Computed values

## Rb2TaBr6 (Fm-3m), on the lattice of Cs2TaBr6
WC results
N(E) within ~0.2 eV of E<sub>F</sub>: 0.965 states/eV per atom
isotropic shear modulus μ (Hill approximation): 6.08 GPa
VRH-averaged elastic modulus E: 15.16 GPa
elastic stiffness coefficient c<sub>11</sub>: 15.71 GPa
elastic stiffness coefficient c<sub>12</sub>: 7.08 GPa
elastic stiffness coefficient c<sub>44</sub>: 7.65 GPa

## tetragonal Ag<sub>2</sub>InO<sub>4</sub> (No. 88)
MACE-MPA-0 (machine-learned potential) results
elastic stiffness coefficient c<sub>44</sub>: 29.30 GPa
Hill-averaged Poisson ratio: 0.354
longitudinal sound velocity v<sub>l</sub> (polycrystalline): 4.799 km/s
v<sub>t</sub> (polycrystal): 2.282 km/s
θ<sub>D</sub>^el: 329.9 K

## BiNO2F6 (Cmmm)
HSE06+D3 results
remark: doubtful: two programs disagree under rev-vdW-DF2
average volume per atom: 14.8 Å3/atom

## monoclinic AsMgPSi (No. 5), chemically ordered, I212121
r2SCAN results
average volume per atom: 22.0 Å3/atom

## orthorhombic MgPRu<sub>2</sub> (No. 63)
LAK results
remark: doubtful: it includes the strain energy of another functional's geometry
ΔE<sub>f</sub>: -0.54 eV per atom

## Ce2Ni4InSi3 (P-4m2)
SevenNet-l3i5 (machine-learned potential) results
K<sub>0</sub>: 128 GPa

## rhombohedral Mg<sub>4</sub>Mn<sub>3</sub>S<sub>6</sub>Se (No. 160)
HSE06 results
ΔE<sub>f</sub>: -1.35 eV per atom

## tetragonal La<sub>3</sub>N<sub>6</sub>Ni<sub>2</sub> (No. 139)
PBEsol results
N(E) within ~0.4 eV of E<sub>F</sub>: 0.665 states/eV per atom